Computed values

a stack of MoSe2, WSe2 and WSe2 (bottom to top) in AbA BcB AbA stacking (site order bottom to top, uppercase = anion, coherently strained layers) was studied in r2SCAN+rVV10 (remark: not checked against measurements), where its charge transfer (CT) in electrons from lower layer 1 to upper layer 2 equals 0.32 ×10¹² cm⁻² and its charge transfer (CT) in electrons from lower layer 2 to upper layer 3 equals -1.34 ×10¹² cm⁻².
Within LAK ΔSCF on r2SCAN geometries, an O atom (neighbours Zn at 2.02 Å (which has 5 O), Zn at 2.04 Å (4 O), In at 2.11 Å (4 O), Zn at 2.19 Å (6 O); 2.56 Å from the defect) at interstitial H (charge -1; as H on metal; nearest metals Zn at 1.7 Å, In at 1.8 Å, Zn at 2.6 Å, Ga at 3.2 Å and Zn at 3.2 Å) in amorphous In-Ga-Zn oxide (In:Ga:Zn = 1:1:4) (remark: not checked against measurements; a learned potential made the glass; usually not the lowest form at this charge; without the cell's charged background, about 0.2 eV higher per unit of positive charge) is found to have an O 1s XPS binding energy shift vs. the mean over O atoms in the defect-free film of -1.09 eV.
Within B2GP-PLYP-D3(BJ)//ωB97X-D3(BJ), the gas-phase ion-pair formation e⁻ + Si(NMe2) → Si⁺ + NMe2⁻ + e⁻ (remark: not checked against measurements) is found to have an Eth (thermochemical, 0 K) of 11.47 eV.
a pair of neutral Rh and Lu atoms in vacuum (lowest electronic state found, head-on collision, vs. center-of-mass energy) was studied in scalar-relativistic MP2 (remark: not checked against measurements; less sure, as one determinant describes the pair poorly), where its distance of closest approach r0 at E = 30 eV equals 1.353 Å, its distance of closest approach r0 at E = 100 eV equals 1.138 Å and its distance of closest approach r0 at E = 300 eV equals 0.931 Å.
Within rev-vdW-DF2, a layer of CH3O adsorbed on the nitrogen-terminated (10-11) face of epsilon-TaN (in-plane cell area 1.12 nm²) (remark: the surface itself rearranges; a forced packing, past saturation) is found to have a work function Φ at 11.6 nm⁻² of 3.06 eV, an average QTAIM (Bader) charge per adsorbate at 11.6 nm⁻² of -0.60 e, a work function Φ at 12.5 nm⁻² of 2.54 eV and an average QTAIM (Bader) charge per adsorbate at 12.5 nm⁻² of -0.63 e.
Interstitial nickel at an extrinsic stacking fault (ESF) on the (111) plane of Ge (No. 227) (charge state 0) was studied in r2SCAN (VASP) (remark: not checked against measurements), where its ΔE_seg (most stable site in or adjacent to the fault, < 0 if bound) equals -0.160 eV.
Ni diffusion along the Σ9 (114)[1-10] symmetric tilt grain boundary in bcc W was studied in RPBE (remark: the same calculation in r2SCAN missed its lab check; may depend on the cell's width), where its Ni interstitial(cy) migration barrier along [22-1] equals 4.20 eV.
Within r2SCAN+rVV10, the ligand transfer F* + SOCl2 → Cl* + SOFCl, which hands Cl to a top Hf atom (originally bonded to 5 F and 3 O) on fluorinated m-HfO2(-111) with 18.3 F/nm² (surface area of 1.31 nm² per cell) (remark: other bonds change too; the starting site has a lower form; the surface is metastable, as it has a lower form) is found to have a product-state length of the new Cl-Hf bond of 2.35 Å.
Within r2SCAN on HSE06 geometries, vanadium at the Si position in low quartz (SiO2) (charge -1, spin 1, about C2 symmetry, nucleus: Si with 4 O at 1.58 to 1.63 Å, 3.16 Å from the atom with the most spin, mean of 2 alike, the lower in isotropic coupling's size of 2 such) (remark: the isotropic part lacks core polarization) is found to have an A_iso(²⁹Si) of -6.87 MHz and an axial component b of the ²⁹Si hyperfine tensor (A∥ = a + 2b) of -0.75 MHz.
Within r2SCAN, Au at the Al position (AuAl) in α-Al2O3 (No. 167) (charge state +2) is found to have a minimum principal value of the onsite force-constant tensor Φii of the gold atom of 50.0 eV/Å², an intermediate principal value of the onsite force-constant tensor Φii of the gold atom of 55.2 eV/Å² and an on-site force constant of Au along the stiffest direction of 55.2 eV/Å².
Within r2SCAN+rVV10, Y-substituted polar orthorhombic Hf0.5Zr0.5O2 with Y on 12.5% of cation sites and 3.12% of the O sites vacant to compensate it (coherently strained (001) film, +2% biaxial, disorder represented by one Hf14Zr14Y4O62 quasirandom cell, single ferroelectric domain, 1-axis long, 3-axis parallel to the fluorite-referenced polarization) is found to have a clamped-ion e33 of 0.47 C m⁻², an internal-strain part of the piezoelectric stress constant e33 of -2.05 C m⁻² and an elastic constant C33 without internal-strain relaxation of 399 GPa.
Within optB88-vdW//rev-vdW-DF2, CH2 on the Si-terminated (110) surface of Mo5Si3 (remark: the same calculation in rev-vdW-DF2 missed its lab check) is found to have a formation energy relative to CH4(g) and H2(g) of 0.61 eV.
Within HISS, N on O's site in amorphous In-Ga-Zn oxide (In:Ga:Zn = 5:1:6) (at an O site originally bonded to Zn at 1.90 Å, Zn at 1.93 Å, In at 2.09 Å) (remark: a learned potential made the glass; not checked against measurements, and a related check on crystals missed; one site in one model) is found to have a reaction energy for filling the oxygen vacancy with ½N2 (charge state 0 → -1, Fermi level at the CBM, negative if favorable) of 0.38 eV and a reaction energy for filling the oxygen vacancy with ½N2 (charge state +2 → -1, Fermi level at the CBM, negative if favorable) of 0.10 eV.
the gas-phase reaction WOBr2 → WBr2 + O was studied in CCSD(T)//PBE0-D3(BJ) (remark: not checked against measurements; a ground state's spin is unsure), where its ΔH_298K of reaction equals 740.1 kJ mol⁻¹.
a slab model of the orthorhombic Pca21 Hf0.5Zr0.5O2 (010) surface (free-standing, 6 cation layers) (c-axis polarization, alternating hafnium and zirconium planes, H2O uptake of 1 per 27 Å² per side) was studied in r2SCAN+rVV10 (remark: not checked against measurements; sensitive to the arrangement of H; the k-mesh can miss a band edge), where its E_vac − E_CBM(bulk) averaged over both faces equals 2.30 eV.
Within harmonic transition-state theory on r2SCAN+rVV10//rev-vdW-DF2, the reaction Al(CH3)2Cl* + IrF6* → Al(CH3)2ClF* + IrF5* on Al/Ir-terminated IrAl(110) (remark: the same calculation in rev-vdW-DF2 missed its lab check on barriers; further bonds break past the saddle) is found to have a log10 of the backward rate constant in site⁻¹ s⁻¹ at 300 °C and unit coverages of -10.4.
Within B3LYP-D4/C-PCM, the second transition state in the aqueous cleavage of the Si-O bond of Si(OH)3-OCH3 (a cluster model of deposited SiO2) by HF2⁻ (3 further explicit waters, etchant at 1 mol/L, associative path; at this point: H transfer) is found to have a Si–O_LG distance (LG: leaving group) of 1.799 Å and a magnitude of the unstable-mode frequency of 456 1/cm.
A Zn atom (bonded to 4 O at 1.94 to 2.06 Å) in amorphous gallium zinc oxide with an atomic Ga:Zn ratio of 1:5 (pristine structure from quench run 2) was studied in LAK on r2SCAN geometries (remark: such values missed their lab check; a learned potential made the glass), where its nuclear quadrupole coupling constant C_Q of ⁶⁷Zn equals 29.3 MHz.
Within rev-vdW-DF2//r2SCAN+rVV10, the reaction Mo(cht)(CO)3 → C10H7MoO3* + H* (by C-H scission, on the surface's metal atoms; Mo(cht)(CO)3 = tricarbonyl(cycloheptatriene)molybdenum) at a full inhibitor layer of butanal (bound by butanal → C4H7O* + ½ H2; 5.6 per nm²) on clean TiN(100) (A = 1.78 nm² per cell) (remark: not checked against measurements; a higher saddle may lie on the way; its electronic state is in doubt) is found to have an activation energy from the adsorbed state of 4.15 eV.
gaseous Zr(O)H2 (name: dihydridooxozirconium) was studied in r2SCAN-D4//ωB97X-D3(BJ) (remark: not checked against measurements), where its vertical ionisation energy (VIE) equals 9.86 eV, its first adiabatic ionization energy (cation relaxes to a rearranged structure) equals 7.43 eV, its vertical first electron affinity equals 1.31 eV, its electron affinity E(optimized neutral) − E(optimized anion) equals 1.44 eV and its vertical electron detachment energy of the anion equals 1.51 eV.
Within r2SCAN, an O self-interstitial (O_i) in β-Ga2O3 (No. 12) (charge state -2) is found to have an avg. Bader charge (2 Ga sites, 3.0 Å from defect center) of 1.98 e, an avg. Bader charge (2 O sites, 3.4 Å from defect center) of -1.31 e and an avg. Bader charge (2 O sites, 4.1 Å from defect center) of -1.31 e.
Within r2SCAN-D4//PBE0-D3(BJ), the gas-phase reaction B(NEt2)3 → B(NHEt)(NEt2)2 + C2H4 (remark: not checked against measurements) is found to have a ΔH_298K for the reaction of 76.4 kJ mol⁻¹.
Within r2SCAN+rVV10, a vacancy of O at the 180° domain wall on (010) in polar orthorhombic (Pca21) Hf0.5Zr0.5O2 (with the tetragonal pattern kept and the polar layers in register, cations ordered in planes that alternate along c, at +1% biaxial strain across the polar axis, charge 0, defect at (0.25, 0.75, 0.25) of the non-polar parent's cell, 3-fold O site, one defect per 53 Å² of wall) (remark: not checked against measurements) is found to have a defect binding energy at the domain wall, where positive values favour binding of 0.071 eV and a magnitude of ΔE between the domains on either side of the wall of 0.022 eV.
The initial uptake of PCl3 with no inhibitor on clean Si(100)-p(2×2) with buckled dimers vs. amorphous HfO2 with 6.7 OH/nm² (precursor partial pressure 10 Pa) was studied in transition-state theory on r2SCAN+rVV10 (no better than guessing on published processes) (remark: this method missed its lab check on sticking probabilities; first steps on ideal surfaces, not a film's selectivity; one patch of a glass that a learned potential made; this approach missed its lab check on selectivity; uptake on bare Si may be too high), where its log₁₀ of the uptake rate on bare Si relative to that on HfO2 (T = 400 °C) equals 2.6 and its log₁₀ of the uptake rate on bare Si relative to that on HfO2 (T = 600 °C) equals 4.0.